Ca2CuNi2 (Immm); LDA; V/N 17.1 Å3/atom
Lu3Ni2Pd (P4/mmm), +1% biaxial strain in the (100) plane; MACE-MPA-0 (machine-learned potential); V/N 19.1 Å3/atom
AgBi2In2La (P-3m1); MACE-MPA-0 (machine-learned potential); formation enthalpy -0.23 eV per atom
AgHfSi2 (P4/nmm), on the lattice of HfCuSi2; MS0; N(E) within ~0.2 eV of E_F 0.340 states/eV per atom
CdClSbTe2 (C2/m); HSE12; calculated E_g (direct) 1.645 eV; hole effective mass m_h* harmonically averaged over directions 0.422 m0; Voigt–Reuss–Hill shear modulus 11.51 GPa; polycrystalline Young's modulus (Hill) 29.10 GPa; Poisson's ratio ν_H in the Hill approximation 0.264; v_L (polycrystal) 2.576 km s⁻¹
GeHf2Si2 (P4/mbm); PET-OMat-S (machine-learned potential); V/N 17.6 Å3/atom
carbon ditelluride (CTe2) (Pbcn); r²SCAN+D3(BJ); V/N 34.9 Å3/atom
Cd2InO6Sb (R3); PBEsol; Debye temperature from elastic constants 421.2 K
Fe3Nb2Ni4 (C2/m); r2SCAN (remark: doubtful: it includes the strain energy of another functional's geometry); formation enthalpy -0.04 eV per atom
SeTe4Zn5 (I-4m2); MACE-MPA-0 (machine-learned potential) (remark: without LO-TO splitting); highest-frequency Γ mode without LO–TO splitting 199 cm^-1
Cr2ScSi2 (I4/mmm), on the lattice of SmCr2Si2; TASK (remark: doubtful); spin polarization near the Fermi level 9.72 %
C4H10Cl2N6O4Zn (P21/c), at 4 GPa; r2SCAN (remark: doubtful: two programs disagree under PBEsol); volume change -13.29 %